First-principles data

rev-vdW-DF2 predicts that Cd4S2SeTe in P4mm has an electronic DOS in a window of about ±0.2 eV centered on the Fermi energy of 0.146 states/eV per atom. LDA predicts that Hf2Zn in I4/mmm, no. 139 has an electronic DOS in a window of about ±0.2 eV centered on the Fermi energy of 0.785 states/eV per atom and a mean carrier speed at the Fermi energy of 3.771 10⁵ m/s. As measured, unstrained TiN (NaCl type, Fm-3m) has a Young's modulus of 390 GPa. As measured, unstrained TiN (cubic, Fm-3m) has a shear modulus of 192 GPa. PBEsol gives titanium nitride (TiN) in Fm-3m, no. 225 (in the unit cell of ZrN) an electronic DOS in a window of about ±0.2 eV centered on the Fermi energy of 0.578 states/eV per atom, a mean carrier speed at the Fermi energy of 5.529 10⁵ m/s, a shear modulus (VRH average) of 87.05 GPa, a modulus of elasticity (Hill average) of 196.3 GPa, a C11 of 153.3 GPa and a C12 of 55.20 GPa. PBE gives YPd2Si2 in I4/mmm (on the lattice of YNi2Si2) an electronic DOS in a window of about ±0.2 eV centered on the Fermi energy of 0.426 states/eV per atom. rev-vdW-DF2 predicts that PbSiSe3 in R3m (+1.6% biaxial strain in the (0001) plane, other dimensions held) has an electronic DOS in a window of about ±0.2 eV centered on the Fermi energy of 0.272 states/eV per atom, a strain energy of 4.407 meV atom⁻¹ and an average in-plane stress (σ_xx + σ_yy)/2 (tensile > 0) of 1.624 GPa. optB86b-vdW predicts that Ta2Nb3N5 in P-6m2, no. 187 (remark: doubtful) has an electronic DOS in a window of about ±0.2 eV centered on the Fermi energy of 0.075 states/eV per atom. PBE gives SrNb3O6 in R3m, no. 160 an electronic DOS in a window of about ±0.2 eV centered on the Fermi energy of 0.441 states/eV per atom. LDA gives PtNiTe2 in P-3m1, no. 164 (ε_[1-100] = -1.5%, uniaxial) an electronic DOS in a window of about ±0.2 eV centered on the Fermi energy of 0.635 states/eV per atom. PBE predicts that Li2PdIn in F-43m, no. 216 has an electronic DOS in a window of about ±0.2 eV centered on the Fermi energy of 0.384 states/eV per atom and a mean carrier speed at the Fermi energy of 8.659 10⁵ m/s. LDA predicts that TaWCo6 in P-6m2, no. 187 ((0001) biaxial strain, ε_∥ = +1.5%, ε_⊥ = 0) has an electronic DOS in a window of about ±0.2 eV centered on the Fermi energy of 0.970 states/eV per atom, a strain energy of 10.98 meV atom⁻¹ and an average in-plane stress (σ_xx + σ_yy)/2 (tensile > 0) of 10.26 GPa. PBE predicts that PbHgF3 in R3c (on the lattice of CaHgF3) has an electronic DOS in a window of about ±0.2 eV centered on the Fermi energy of 0.398 states/eV per atom. GFN1-xTB (tight binding) predicts that Ge2C3 in R3m, no. 160 ((0001) in-plane biaxial strain of -2%) has an electronic DOS in a window of about ±0.2 eV centered on the Fermi energy of 0.176 states/eV per atom, a strain energy of 12.65 meV atom⁻¹ and an average in-plane stress (σ_xx + σ_yy)/2 (tensile > 0) of -9.340 GPa.